Computed values

formula & system & method & remark & result \\
\hline
amorphous Al$_2$O$_3$ with 7.2 OH per 100 Å² of surface & reaction OH* + nPrCOOH → C4H7O2* + H2O (nPrCOOH = butanoic acid), 1.11 nm² cell, gas at 10 Pa & transition-state theory on optB88-vdW//r2SCAN+rVV10 & r2SCAN+rVV10 missed its lab check on sticking probabilities; one patch of a glass that a learned potential made; the slab has a lower form; with estimated vibrations & Arrhenius activation energy for reaction from the adsorbed state (250 °C) 0.53 eV; base-10 logarithm of the unimolecular rate constant from the adsorbed state in s⁻¹ at 250 °C 7.7; log10(k$_{rev}$/s⁻¹) at 250 °C 11.7; log10 of the reaction probability at 250 °C 0.0 \\
bare TiN(100) & reaction [C4H7O]* + Mo(PhEt)2 → [C4H7O]Mo(PhEt)* + PhEt (Mo(PhEt)2 = bis(ethylbenzene)molybdenum) at a full inhibitor layer of butanal (bound by butanal → C4H7O* + ½ H2; 5.6 per nm²), 1.78 nm² cell, gas at 10 Pa & transition-state theory on r2SCAN+rVV10 & not checked against measurements; a higher saddle may lie on the way; from a constrained structure, not a true saddle; its electronic state is in doubt; with estimated vibrations & Arrhenius activation energy for reaction from the adsorbed state (250 °C) 4.61 eV; log10 of the first-order pre-exponential factor for reaction of the adsorbed species in s⁻¹ at 250 °C 12.8; base-10 logarithm of the unimolecular rate constant from the adsorbed state in s⁻¹ at 250 °C -31.6; log10(k$_{rev}$/s⁻¹) at 250 °C -3.5 \\